Simulation summary

Formula	Symmetry	System	Theory	Remark	Result
PbSn$_{2}$Ta$_{9}$	#12	-	HSE06	-	wavenumber of the lowest-lying optical phonon at the Brillouin zone centre (negative if imaginary) -28.20 cm⁻¹
AlAu$_{2}$Ta	#194	at the lattice parameters of ZrAu$_{2}$Al	r²SCAN	-	mean nearest-neighbor separation 2.735 Å; average distance from the Ta site to its 8 nearest neighbors 2.921 Å
C3Si	Pmma	-	PBEsol	-	mean atomic volume 8.0 Å³/atom
PbHf$_{2}$C MAX phase	-	(0001) biaxial strain, ε = +1.5%	r²SCAN	without LO-TO splitting	top zone-centre optical mode 562 cm⁻¹
CoRhFeSi	#216	[001] axis strained uniaxially by -2%	LDA	-	total magnetic moment per atom 1.11 μB per atom
orthorhombic-II HfO$_{2}$	-	(001) biaxial strain, ε = +1.2%	PET-MAD-S 1.6 (machine-learned potential)	-	ΔE vs. the undeformed cell 3.888 meV per atom; half-trace of the in-plane stress tensor (compression negative) 5.140 GPa
BrCl	#63	(100) biaxial strain, ε = +1%	rVV10	doubtful: it relaxed to a cell whose proportions differ from the given one's by over 8%	wavenumber of the lowest-lying optical phonon at the Brillouin zone centre (negative if imaginary) 45.94 cm⁻¹
Li$_{3}$Cs$_{3}$P$_{2}$	#166	-	PBEsol+D3	-	theoretical E$_{gap}$ 1.43 eV